Calculated properties

Within r2SCAN with HSE06 band edges, a-Al2O3 with a crystalline Pt3W overlayer, with 7 O/nm² at the interface (remark: a learned potential made the glass; doubtful) is found to have a hole barrier of 2.078 eV.
Within r2SCAN with HSE06 band edges, a-ZrO2 with a largely disordered Y3Nb overlayer (remark: a learned potential made the glass; doubtful) is found to have a hole barrier of 4.344 eV.
Within r2SCAN with hybrid band edges, amorphous Sc0.7Zr0.3O1.65 on 4H-SiC (remark: a learned potential made the glass) is found to have a hole barrier of 2.232 eV.
amorphous SiO2 on GaN(000-1) was studied in r2SCAN with dielectric-dependent hybrid r2SCAN band edges (remark: a learned potential made the glass; this method missed its lab check), where its hole barrier equals 3.40 eV and its photoemission threshold equals 6.26 eV. In the lab, the interface of GaN with SiO2 shows a valence band offset of 2.4 eV (GaN's edge is the higher, ALD film, XPS).
Within r2SCAN with HSE06 band edges, a-ZrO2 with a crystalline Ti3Hf overlayer, with 7 O/nm² at the interface (remark: a learned potential made the glass; doubtful) is found to have a hole barrier of 4.328 eV.
a-SiO2 with an AlOs overlayer was studied in r2SCAN with HSE06 band edges (remark: a learned potential made the glass; doubtful), where its hole barrier equals 5.225 eV.
Within r2SCAN with HSE06 band edges, a-ZrO2 with a largely disordered AlZr overlayer, with 4.5 O/nm² at the interface (remark: a learned potential made the glass; doubtful) is found to have a hole barrier of 4.334 eV.
Within r2SCAN with HSE06 band edges, a-ZrO2 with a crystalline TaWN2 overlayer (remark: a learned potential made the glass; doubtful) is found to have a hole barrier of 3.584 eV.
Within r2SCAN with HSE06 band edges, a-HfO2 with a crystalline Hf3WN4 overlayer, with 7 O/nm² at the interface (remark: a learned potential made the glass; doubtful) is found to have a hole barrier of 3.329 eV.
Within r2SCAN with hybrid band edges, a GaN channel with an a-Be0.8Si0.2O1.2 dielectric (remark: a learned potential made the glass) is found to have a hole barrier of 1.819 eV.
Within r2SCAN with hybrid band edges, amorphous Tb0.6Si0.4O1.7 on 4H-SiC (remark: a learned potential made the glass; 4f levels left out) is found to have a hole barrier of 2.455 eV.
a-HfSiO4 with a ScSn overlayer was studied in r2SCAN with HSE06 band edges (remark: a learned potential made the glass; doubtful), where its hole barrier equals 5.018 eV.